Computed values

* strontium hexaboride(311) surface in Pm-3m, #221, 6.3 Å film: PET-OMAD-S (machine-learned potential) E_surf 2.3 J/m²
* HfTi2(010) surface in C2/m, #12, 9.2 Å film: DFT-PBE E_surf 1.8 J/m²
* copper diphosphide(001) surface in P21/c, #14, 3.5 Å film: MACE-MPA-0+D3(BJ) (machine-learned potential) E_surf 1.1 J/m²
* AgIn(11-20) surface in P-6m2, #187, 8.1 Å film: WC (remark: doubtful: it includes the strain energy of another functional's geometry) E_surf 0.6 J/m²
* Mg2SnZn3S3Se3(10-10) surface in P31m, #157, 18.1 Å film: DFT-PBE E_surf 0.2 J/m²
* CeCu2SiGe(100) surface in I4mm, #107, 4.1 Å film: CHGNet 0.3.0 (machine-learned potential) E_surf 0.8 J/m²
* NbNiAl2(100) surface in I-4m2, #119, 7.5 Å film: DFT-PBE (remark: doubtful: it includes the strain energy of another functional's geometry) E_surf 1.8 J/m²
* rutile vanadium dioxide(001) surface in P42/mnm, #136, 5.4 Å film: WC E_surf 1.3 J/m²
* ordered Cd0.5Zn0.5O(11-20) surface in P3m1, #156, 6.8 Å film: DFT-PBEsol E_surf 0.7 J/m²
* Cs2Au2Br3Cl3(110) surface in Fmm2, #42, 16.1 Å film: vdW-DF2 (remark: doubtful: it includes the strain energy of another functional's geometry) E_surf 0.2 J/m²
* PbSnSeTe(11-20) surface in R3m, #160, 4.5 Å film: DFT-PBEsol (remark: doubtful: it includes the strain energy of another functional's geometry) E_surf 0.2 J/m²
* fluorite-type CoSi2 in Fm-3m, (111) surface, 15.5 Å film: MACE-MPA-0 (machine-learned potential) E_surf 1.5 J/m²
* Cs3HBr2(11-20) surface in P-6m2, #187, 7.3 Å film: PET-OMat-S (machine-learned potential) E_surf 0.1 J/m²
* K in Im-3m, (001) surface, 13.0 Å film: WC (remark: doubtful: it includes the strain energy of another functional's geometry) E_surf 0.1 J/m² [expt.: K (bcc, Im-3m): mean surface energy 0.149 J/m²]
* MnFe2Ni3(001) surface in P2/m, #10, 12.2 Å film: DFT-PBEsol E_surf 2.5 J/m²
* ordered Ge0.5Si0.5O2(110) surface in C2221, #20, 5.1 Å film: DFT (LDA) (remark: doubtful: it includes the strain energy of another functional's geometry) E_surf 0.7 J/m²